Computed values

crystal  space group  system  method  remark  result
monoclinic Sn₂Si₃Ge  P2₁, no. 4  -  DFT-PBEsol  -  energy of formation 0.2 eV per atom
VO2  P-1  (100) surface, 13.8 Å film  DFT-PBEsol  -  net moment 0.3 μB per atom
orthorhombic Ba₃CaSe₄  Cmmm, no. 65  S(Se) center (next to 5 Ba and 1 Ca), 1 in 16  DSH  -  calculated widest gap near the Fermi level 3.413 eV; calculated gap between filled and empty levels 3.413 eV
monoclinic Ca₃Au₉Sn₂(010) surface  C2/m, no. 12  10.4 Å film  DFT-HSE06  -  calculated band gap 0.0 eV
orthorhombic CuInCrS₄  Imma, no. 74  -  DFT-r2SCAN  -  density of states within about 0.4 eV of the Fermi level 0.512 states/eV per atom; spin polarisation near the Fermi level 47.65 %; largest spin moment on one atom 2.827 μB
orthorhombic Ca₅Ga₃  Fmmm, no. 69  Na(Ca) center (4-fold site), 1 in 20  DFT-HSE06  doubtful: it includes the strain energy of another functional's geometry  substitution energy 0.6 eV
Ir2Co  C2/m  (100) surface, 18.6 Å film  r2SCAN+rVV10  -  density of states within about 0.2 eV of the Fermi level 0.997 states/eV per atom; spin polarisation near the Fermi level -8.93 %; largest spin moment on one atom 2.129 μB
monoclinic nickel(II) metaborate (NiB₂O₄)  C2/c, no. 15  Br(O) center (site 1 of 2), 12.5% Br  DFT-PBEsol  not the ground state  net spin moment of the cell 3 μB; largest spin moment on one atom 1.299 μB
hexagonal TiIrP(101̄0) surface  P6̄2m, no. 189  21.5 Å film  DFT-r2SCAN  -  mean distance to the nearest neighbour 2.409 Å; distance between the film's outermost nuclei 20.24 Å; shortest distance between two atoms 2.309 Å
tetragonal Sc₂TiN₃  I4/mmm, no. 139  P(N) center (next to 5 Sc and 1 Ti), 1 in 15  rev-vdW-DF2  -  density of states within about 0.4 eV of the Fermi level 0.247 states/eV per atom
orthorhombic Co₂Pt₇  Fmmm, no. 69  -  r2SCAN-L  -  density of states within about 0.2 eV of the Fermi level 0.960 states/eV per atom; spin polarisation near the Fermi level -35.50 %; largest spin moment on one atom 2.106 μB
rhombohedral Ag₅Cu₃(112̄0) surface  R3m, no. 160  7.0 Å film  DFT-PBEsol  -  surface energy 1.2 J/m²